First-principles data

formula, symmetry, case, method, remark, result
Pd5Au2Te, I4/mmm, -, r2SCAN, -, lattice parameter a 4.126 Å; unit cell dimension c 15.38 Å; ρ 13.37 g/cc; mean nearest-neighbour distance 2.811 Å; smallest interatomic separation 2.806 Å
Te2As2Se, -, "Sc substituting for Te in a sheet, 1 in 24", HISS, doubtful, ionization potential (IP) 5.33 eV
Cu2ZnGeTe4, I-42m, -, HSE06, doubtful, theoretical largest gap near E_F 0.532 eV
CoAg3Cu2 (1 1 0), C2/m, film thickness 10.3 Å, r2SCAN, -, average DOS within approximately ±0.2 eV of the Fermi level 0.344 states/eV per atom; spin polarisation of the electronic states near the Fermi level -21.12 %; maximum site-projected spin moment 2.005 μ_B
Nb2Mo2O11, R-3m, "two-dimensional structure, 1L", MS2, -, conduction band minimum below the vacuum level 6.26 eV
Ga4NAs2Sb, I-42m, -, PBEsol, -, G_Hill 46.14 GPa; Hill-averaged Young's modulus 116.3 GPa; elastic stiffness constant C11 125.0 GPa; elastic stiffness constant C12 58.58 GPa; elastic stiffness constant C13 61.53 GPa
Sn6TeSe3S4, P1, -, r2SCAN, doubtful: it includes the strain energy of another functional's geometry, alloy formation enthalpy from the C2/m parent compounds Sn3Te2S2 and Sn3Se2S2 3.921 meV/atom
MgCdZn2O4, Cmmm, "nitrogen replacing oxygen (next to 2 Cd, 2 Mg and 2 Zn), 1 of 16 replaced", HSE06, doubtful: it includes the strain energy of another functional's geometry, energy of substitution 5.27 eV
Mg14NbBi, P-6m2, "neutral vacant magnesium site (next to 1 Bi, 10 Mg and 1 Nb), vs. pure elements, 48 atoms/cell", r²SCAN+SOC, doubtful: it includes the strain energy of another functional's geometry, E_form 0.95 eV
PuCl3 (plutonium trichloride), P6_3/m, "(0001) surface, film thickness 8.3 Å", r2SCAN, doubtful: it includes the strain energy of another functional's geometry, E_surf 0.20 J/m²
TiTaNbRh, P4mm, "(110) surface, 6.7 Å film", PBEsol, -, average DOS within approximately ±0.2 eV of the Fermi level 1.337 states/eV per atom
Ti2PtNiSi2, R3m, "niobium replacing titanium (10-fold site), 1 of 8 replaced", r2SCAN, -, energy of substitution 1.29 eV
Fr2AgInCl6, Fm-3m, "oxygen replacing chlorine, 1 of 24 replaced", r2SCAN, -, lattice parameter a 10.54 Å; mean distance between the dopant and its 2 nearest neighbours 2.097 Å; atomic volume change ΔΩ/Ω_0 -1.161 %
Mg2RhIn3, Pmma, "neutral N interstitial, 24-atom cell", TM, -, average DOS within approximately ±0.4 eV of the Fermi level 0.333 states/eV per atom
Ba2Pb2Hf3ZrO12, P-4m2, -, SevenNet-l3i5 (machine-learned potential), doubtful: the cell and its end members may not have kept one structure, alloy formation enthalpy from the Fm-3m parent compounds BaPbHf2O6 and BaPbZr2O6 -0.303 meV/atom
Nb3VTe8, R-3m, "two-dimensional structure, 3-layer slab", HSE06+D3(BJ), not the ground state, average DOS within approximately ±0.2 eV of the Fermi level 0.221 states/eV per atom; spin polarisation of the electronic states near the Fermi level -4.33 %; maximum site-projected spin moment 2.413 μ_B
Sc2ZrPd, P4/mmm, -, SevenNet-0 (machine-learned potential), doubtful: it relaxed to a cell whose proportions differ from the given one's by over 8%, lowest zone-center optical phonon frequency (negative if imaginary) 78.21 cm-1
ordered InSe0.75S0.25, Pm, "two-dimensional structure, 1L", HSE06+D3, -, mean nearest-neighbour distance 2.602 Å; vertical distance between the top and bottom atoms 5.397 Å; lattice parameter a 3.985 Å; cell parameter along the b axis 13.80 Å
NiAl5 (1 1 0), P4/mmm, film thickness 5.9 Å, HSE06, doubtful: it includes the strain energy of another functional's geometry, E_surf 1.26 J/m²
Ti2PBi (11-20), P6_3/mmc, film thickness 9.1 Å, HSE06, -, average DOS within approximately ±0.2 eV of the Fermi level 0.320 states/eV per atom
ordered BaSe0.25Te0.75, Cmmm, "antimony replacing selenium, 1 of 4 replaced", r2SCAN, doubtful, maximum site-projected spin moment 0.569 μ_B
Y5InGa2, I4/mcm, -, r2SCAN, -, average DOS within approximately ±0.4 eV of the Fermi level 0.833 states/eV per atom
TiS3, P21/m, "Hf substituting for Ti, 1 in 8", PET-MAD-S 1.6+D3(BJ) (machine-learned potential), -, energy of substitution -0.89 eV
PuSi, Pnma, "Ge substituting for Si, 25% Ge", r2SCAN, -, average DOS within approximately ±0.4 eV of the Fermi level 1.175 states/eV per atom; spin polarisation of the electronic states near the Fermi level 74.14 %; total spin magnetic moment of the cell 23.7 μ_B; maximum site-projected spin moment 5.108 μ_B
Ge2Si5C, Cm, "tin replacing silicon (site 4 of 5), 1 of 30 replaced", PBEsol, -, energy of substitution 0.17 eV
Sc4Ru3Fe (1 0 0), I4/mmm, film thickness 6.7 Å, HSE06, doubtful: it includes the strain energy of another functional's geometry, E_surf 1.98 J/m²
Hf3Zn2, P4/mmm, -, PET-OMat-S (machine-learned potential), -, volume 19.0 Å³ per atom
Cs4SnPb3Br12, I4/m, -, HSE06, -, ρ 4.529 g/cc; mean nearest-neighbour distance 3.134 Å; lattice parameter a 11.67 Å; unit cell dimension c 12.01 Å; avg. distance from Pb to its 6 NNs 3.007 Å; avg. distance from Sn to its 6 NNs 2.963 Å
Ta3Pd2, I4/mmm, "neutral vacant tantalum site (next to 2 Pd and 12 Ta), 25-site supercell", HISS, -, average DOS within approximately ±0.4 eV of the Fermi level 0.542 states/eV per atom
Cu2CdSiSe4, Pmn2_1, "gold replacing cadmium, 1 of 4 replaced", PET-MAD-S 1.6 (machine-learned potential), -, energy of substitution 1.63 eV
Pb6SeTe5, Pmmm, -, r2SCAN, -, lattice parameter a 4.572 Å; cell parameter along the b axis 6.498 Å; unit cell dimension c 13.73 Å
In4GaAlSb6, P3m1, -, PBEsol, -, elastic stiffness constant C33 84.34 GPa; elastic stiffness constant C44 20.10 GPa; ν_VRH 0.287; calculated Vickers hardness (empirical relation) 3.375 GPa